Calculated properties

molecular O$_{2}$ at an interstitial site in a-Ga-Zn-O (Ga:Zn atomic ratio 1:1), n-type limit with E$_{F}$ at the CBM, vs. O$_{2}$ gas by HSE06 (relaxed in HSE06) (remark: a learned potential made the glass; not checked against measurements, and a related check on crystals missed; without dispersion) => standard deviation σ of ΔE$_{f}$(q = 0) over sites adjoining voids 0.27 eV, standard deviation σ of ΔE$_{f}$(q = -1) over sites adjoining voids 0.43 eV, standard deviation σ of ΔE$_{f}$(q = -2) over sites adjoining voids 0.31 eV